HSE06 on r2SCAN+rVV10 geometries run on polar o-phase (Pca21) ZrO2 (010) film with 2 layers of metal ions and vacuum on both sides, polar axis along c, 2 O per surface replaced by 2 F each, per 27 Å² cell (remark: not checked against measurements; the bare film is only metastable; it may have no barrier to the lower form; only metastable) finished: IE shift vs. bare film (from bulk E_v, avg. of both faces) = 2.88 eV
one-shot HSE06 on r2SCAN+rVV10 orbitals and geometries run on free-standing Hf0.5Zr0.5O2 slab (parent phase: monoclinic P21/c, orientation: (001), cation layers: 6), Hf planes alternating with Zr planes, H2O coverage: 3 per 27 Å² cell on each face (remark: not checked against measurements; some molecules are loosely bound and turn easily; sensitive to the arrangement of H) finished: IE shift vs. bare film (from bulk E_v, avg. of both faces) = -1.13 eV
r2SCAN+rVV10 run on polar o-phase (Pca21) HfO2 (011) film with 8 layers of metal ions and vacuum on both sides, polar axis ∥ c, double-sided H2O adsorption at 1 per 37 Å² per face (remark: not checked against measurements; the bare film is only metastable; it may have no barrier to the lower form; sensitive to the arrangement of H; only metastable) finished: IE shift vs. bare film (from bulk E_v, avg. of both faces) = 0.68 eV